Calculated properties

Within DFT-r2SCAN, In2O3 (Ia-3) with I on 1.04% of the O sites (4.8×10²⁰ cm⁻³) (periodic array of neutral dopants, at the undoped r2SCAN lattice, site symmetry 1) (remark: not checked against measurements) is found to have a mean radius R_1 of the first coordination shell of I of 2.688 Å, a shortest bond length around I of 2.565 Å, a longest I nearest-neighbor bond length of 2.805 Å, a displacement Δr of I relative to the host lattice site of 0.47 Å and an avg. NN bond length of the replaced host atom (undoped) of 2.188 Å.
A surface Hf atom (bonded to 5 O, and to C of the adsorbate; 0.8 Å below the adsorbate-free surface's top heavy atom) beside intact adsorbed SiMe4 on bare m-HfO2(001) surface (adsorbed at a surface density of 0.95 × 10¹⁴ per cm²) was studied in PBEsol ΔSCF on r2SCAN+rVV10 geometries (remark: its lab check passed, but had no case like this; the surface is metastable, as it has a lower form; its calibration, in a metal, may not carry over; less sure for a transition metal in a compound), where its Hf 4f7/2 BE (vs. E_vac of the adsorbate-free surface, one-point calibration to experiment) equals 21.86 eV.
Within r2SCAN with half a core hole, an O atom (neighbours Ga at 1.77 Å (which has 3 O), Zn at 1.96 Å (4 O), Zn at 2.02 Å (4 O); 1.86 Å from the defect) at an O vacancy (charge +2; the missing O was bonded to 1 Ga and 2 Zn; nearest metals Zn at 2.0 Å, Ga at 2.0 Å, Zn at 2.5 Å, Zn at 3.2 Å and Ga at 3.2 Å) in amorphous gallium-zinc oxide (1:5 Ga:Zn) (remark: such values missed their lab check; a learned potential made the glass) is found to have a shift in the O K-edge absorption threshold with respect to the same atom without the defect of -1.02 eV and a shift in the center of gravity of the O K-edge absorption relative to the same atom without the defect of 0.08 eV.
As on Ga's site at the As core of the Frank partial of vacancy type in cubic gallium(III) arsenide (F-43m, cubic) ((111) stacking fault bounded by a 1/3⟨111⟩ partial running along ⟨110⟩, minimum-energy core found, linear defect density 1 per 16.0 Å) was studied in DFT-r2SCAN, where its distance between arsenic and its closest atom in the bulk, charge +1 equals 2.55 Å, its Löwdin charge of As in the bulk, charge state +1 equals 0.22 e and its Hirshfeld magnetic moment of As in the bulk in charge state +1 equals 0.07 μ_B.
Within r2SCAN on r2SCAN+rVV10 geometries, the reaction Si-C + HCl → Si-Cl + H-C of one molecule with one Si-C bond in Si42C10O64 model of amorphous silicon oxycarbide containing 9 at.% carbon and no hydrogen (at a 1.89 Å scissile bond chosen as representative, where the attacked silicon has 2 O and 2 C ligands and the leaving carbon binds 4 Si, its other bonds at 84°, 103° and 112° to this one) (remark: barely checked against measurements; the glass is a bond-switching model; other bonds change too; probably about 0.2 eV too low, to judge by coupled cluster on molecules) is found to have an E_TS (vs. free gas + empty glass) of 4.54 eV and a transition-state energy above the molecule's lowest state beside the bond of 2.72 eV.
Be on Ga's site next to Fe on Ga's site in β-Ga2O3 (C2/m) (charge -1, spin 5/2, on the Ga site with 4 O at a mean 1.84 Å and the Ga site with 6 O at a mean 2.00 Å, about C1 symmetry, nucleus: Fe with 6 O at 1.91 to 2.26 Å, part of the defect and with the most spin) was studied in r2SCAN on HSE06 geometries (remark: transition-metal guests' couplings missed their lab check; the orbital term is left out, and may be large), where its isotropic ⁵⁷Fe hyperfine coupling constant A_iso equals -16.3 MHz and its anisotropic ⁵⁷Fe hyperfine coupling constant b (A∥ = a + 2b) equals 0.15 MHz.
Ge at the fcc Rh Σ5 (210)[001] symmetric tilt GB (Rh substitutional site, 1.2 Å off the boundary plane, 1 solute/0.81 nm²) was studied in DFT-r2SCAN (remark: this method missed its lab check), where its E_seg vs. substitutional solute in bulk Rh (E_seg < 0: segregation favored) equals -0.84 eV.
Within harmonic transition-state theory on r2SCAN+rVV10//rev-vdW-DF2, the splitting of surface-bound NH3 into surface-bound NH2 and H on the Al/Co-terminated (110) face of CoAl already carrying 3.3 adsorbed iodine atoms per square nanometer (cell cross-section 0.91 nm^2) (remark: the same calculation in rev-vdW-DF2 missed its lab check on clean surfaces' barriers; any barrier to entering the layer is left out; the slab's lower magnetic state isn't used) is found to have a log10 of the reactive sticking coefficient at 300 °C, neglecting site blocking by the layer of -0.2.